Simulation summary

Q: What does WC give for Sc3HfZr2Ni6 (space group C2/m) (remark: doubtful: the cells may differ in a second way, such as a distortion that only some of them made, so their differences needn't come from the stated change)?
A: The near-Fermi-level density of states (DOS, window half-width ≈ 0.4 eV) is 0.885 states/eV per atom.

Q: What does HSE12 give for Sc4AsS3 (space group I4/mmm)?
A: The near-Fermi-level density of states (DOS, window half-width ≈ 0.4 eV) is 0.353 states/eV per atom.

Q: What does BEEF-vdW give for SnWS4 (space group P1) (remark: doubtful: it relaxed to a cell whose proportions differ from the given one's by over 8%)?
A: The near-Fermi-level density of states (DOS, window half-width ≈ 0.4 eV) is 0.393 states/eV per atom.

Task: estimate the HSE06 hybrid DFT result for MoCrV3 (space group Cmcm).
Answer: near-Fermi-level density of states (DOS, window half-width ≈ 0.4 eV) 0.718 states/eV per atom and largest normal-mode wavenumber at the simulation cell's Brillouin-zone center 317.7 cm⁻¹

Q: What does DFT (PBEsol) give for Co2Fe2MnSc (space group Imm2)?
A: The near-Fermi-level density of states (DOS, window half-width ≈ 0.4 eV) is 0.964 states/eV per atom, the spin polarisation of the electronic states near the Fermi level is -14.53 %, the VRH shear modulus G is 73.61 GPa, the aggregate Young's modulus Y (VRH) is 188.7 GPa, the largest normal-mode wavenumber at the simulation cell's Brillouin-zone center is 391.6 cm⁻¹ and the largest single-site spin moment (m_max) is 3.437 μB.

Q: What does r2SCAN meta-GGA give for Al4In2N3As3 (space group P3m1)?
A: The near-Fermi-level density of states (DOS, window half-width ≈ 0.4 eV) is 0.051 states/eV per atom.

Task: estimate the HSEsol result for ordered YSi0.5Ge0.5 (space group Amm2).
Answer: near-Fermi-level density of states (DOS, window half-width ≈ 0.4 eV) 0.404 states/eV per atom, largest normal-mode wavenumber at the simulation cell's Brillouin-zone center 313.5 cm⁻¹ and ΔE_mix vs. Cmcm YSi and Cmcm YGe 6.253 meV/atom

Task: estimate the HSE06 hybrid DFT result for IrCoTa2Zr2Si4 (space group C222).
Answer: near-Fermi-level density of states (DOS, window half-width ≈ 0.4 eV) 0.488 states/eV per atom, spin polarisation of the electronic states near the Fermi level 14.02 % and largest single-site spin moment (m_max) 1.837 μB